First-principles data

Formula  System  Functional  Remark  Ground-state C partial charge from intrinsic atomic orbitals [e]
nitrided SiO2 on the polar faces of 4H-SiC  C atom (bonded to 1 O at 1.42 Å and 3 Si at 1.89 to 1.95 Å; 3.2 Å from the defect's centre; 0.8 Å into the 4H-SiC from the interface at the C face (000-1) of 4H-SiC) at interstitial H (charge +1; 0.2 Å into the amorphous SiO2 from the interface at the C face (000-1) of 4H-SiC) in a stack  HSE  one small model of the interface  -0.54
a-SiO<sub>2</sub> on a-InGaZnO<sub>4</sub>  added C atom (bonded to 3 O at 1.26 to 1.29 Å; 2.9 Å into the amorphous InGaZnO4 from the interface) at C on O's site with added H (charge +7; 4.5 Å into the amorphous InGaZnO4 from the interface) in a stack  HSE  one small model of the interface; includes a wider rearrangement of the stack; an unsure alignment; atoms move off their sites  0.76